First-principles data

single C-for-Se substitution in a freestanding 2H-WSe2 monolayer strained in plane to εxx = εyy = +2% by r2SCAN+rVV10 → ground-state charge for electron chemical potential at midgap 0.00 e